Computed values

1. Pt2PdNiSi4 [Pm]: DFT-r2SCAN density of states within about 0.2 eV of the Fermi level 0.257 states/eV per atom
2. S4TiW [P-6m2, #187]: GFN1-xTB (tight binding) (remark: doubtful: it relaxed to a cell whose proportions differ from the given one's by over 8%; without LO-TO splitting) top optical phonon 436 cm-1
3. Ca2PdRuZn [Imm2, #44]: DFT-PBEsol density 5.821 g/cm³, mean distance to the nearest neighbour 2.695 Å, lattice constant a 4.163 Å, lattice constant b 8.678 Å, lattice constant c 5.575 Å, mean distance from the Ru site to its 10 nearest neighbours 2.862 Å
4. ordered CuInS1.5Te0.5 [C2, #5], pressurized to 3 GPa: DFT-HSE06 theoretical smallest direct gap 1.285 eV
5. wurtz-kesterite Ag2FeS4Si, AFM ↑↓↑↓: DFT-r2SCAN largest spin moment on one atom 3.305 μB, energy relative to the parallel start -6.303 meV per Fe atom
6. Al6Cu2NiPt [P3m1, #156]: TM density of states within about 0.2 eV of the Fermi level 0.198 states/eV per atom
7. V5Mo3 [P4/mmm], -1.2% uniaxial strain along [001]: DFT-PBEsol density of states within about 0.2 eV of the Fermi level 0.991 states/eV per atom, energy relative to the unstrained cell 1.679 meV/atom, uniaxial stress, positive in tension -3.496 GPa
8. Cu2InLaTe4 [P2/m, #10]: PET-OMat-S (machine-learned potential) bulk modulus 38 GPa